| compound | space group | case | method | remark | result |
|---|---|---|---|---|---|
| GaCoInF6 | C2 | - | r2SCAN meta-GGA | doubtful: two programs disagree under PBEsol | largest spin moment on one atom 2.694 μB |
| SbVO4 | Cmc21 | - | r2SCAN meta-GGA | - | formation energy -2.0 eV per atom |
| NaSr3Pd | I4mm | - | r2SCAN meta-GGA | - | density of states within about 0.2 eV of the Fermi level 0.784 states/eV per atom; shear modulus (Hill average) 8.41 GPa; Young's modulus (Hill average) 21.17 GPa; elastic constant C11 35.78 GPa; elastic constant C12 10.63 GPa; elastic constant C13 7.33 GPa |
| InLuCl6 | C2/c | - | HSE06+D3 | - | lattice constant a 12.47 Å; lattice constant b 11.43 Å; lattice constant c 6.586 Å; density 3.616 g/cm³; mean distance to the nearest neighbour 2.552 Å; β of the conventional cell 100.3 ° |
| Al2Ru | I4/mmm | (100)-plane biaxial strain: +0.75% | AM05 | - | energy relative to the unstrained cell 1.555 meV/atom; mean in-plane stress, positive in tension 2.449 GPa |
| Nb3MoRu2 | P4/mmm | - | BEEF-vdW | - | bulk modulus 223 GPa |
| Na4C4P3N | Pmm2 | - | GGA-PBEsol | - | formation energy 0.5 eV per atom |
| Zr2Ti2Ge3 | C2/m | - | r2SCAN meta-GGA | - | density of states within about 0.2 eV of the Fermi level 0.593 states/eV per atom |
| NiPt2Fe | P4/mmm | under +4.5% shear between [110] and [001] | GGA-PBEsol | - | net magnetic moment 1.2 μB per atom |
| Al2CuAu6 | C2/m | (001)-plane biaxial strain: +1.2% | EAM (force field) | - | volume 17 Å³ per atom |
| NiGe4 | P3121 | - | r2SCAN meta-GGA | - | density 6.954 g/cm³; mean distance to the nearest neighbour 2.476 Å; lattice constant a 6.104 Å; lattice constant c 7.754 Å; mean distance from the Ge site to its first shell of neighbours 2.626 Å |
| NbCo3Ge2 | P63/mmc | - | MACE-MPA-0 (machine-learned potential) | - | shear modulus (Hill average) 80.83 GPa; Young's modulus (Hill average) 215.6 GPa; elastic constant C11 353.6 GPa; elastic constant C12 180.6 GPa; elastic constant C13 146.2 GPa; elastic constant C33 302.6 GPa |